CoNi2Ga (P4/mmm) by r²SCAN -> lattice parameter a 3.606 angstrom, c 3.483 angstrom, crystallographic density D_x 9.019 g/cm3, average nearest-neighbor distance 2.507 angstrom, mean separation ⟨d⟩ between cobalt and its 12 closest neighbors 2.521 angstrom
Hf2RhNi (P4/mmm) by vdW-DF-cx -> heat of formation -0.6 eV atom⁻¹
TaSi (Pnma), +1% uniaxial strain along [001], other dimensions held by HSE -> lowest optical phonon frequency at Γ (imaginary shown as negative) 97.98 cm^-1
CaRh2C2 (Fddd) by HSE -> density of states within about 0.2 eV of the Fermi energy 0.357 states/eV per atom
TaRuAs (F-43m), +3% equibiaxial strain in (111) by evGW0@r2SCAN -> theoretical VBM–CBM gap 0.7 eV
Sc3VO4Br4 (Fmm2), 3 GPa by DD-RSH-CAM -> maximum atom-resolved spin moment 1.688 Bohr magnetons
ordered Mo1.5W1.5Pt (C2) by HSE -> density of states within about 0.4 eV of the Fermi energy 0.598 states/eV per atom, Hill shear modulus 106.2 GPa, E_VRH 284.7 GPa, max. Γ phonon freq. (computed cell) 244.5 cm^-1, alloy formation enthalpy from the P2/m parent compounds Mo3Pt and W3Pt -3.925 meV atom⁻¹, ν (Hill average) 0.341
In2SnS (I-42d) by r²SCAN -> V/N 31 Å3/atom
AgHS (Aem2), +1.5% biaxial strain in the (100) plane by rVV10 -> theoretical E_g^dir 2.234 eV
In4BP4Sb (R3m), at 3 GPa by optPBE-vdW (remark: doubtful) -> density of states within about 0.2 eV of the Fermi energy 0.149 states/eV per atom
Ti2CoIr3 (R-3m) by GGA-PBEsol -> crystallographic density D_x 13.94 g/cm3, average nearest-neighbor distance 2.563 angstrom, lattice parameter a 5.097 angstrom, c 11.61 angstrom, mean Ti-site bond distance (CN = 16) 2.952 angstrom
InGa5Al2O12 (P1) by MACE-MPA-0 (machine-learned potential) -> speed of sound (shear waves, polycrystal) 3.561 km s⁻¹, Debye temperature Θ_D from the average sound velocity 544.7 K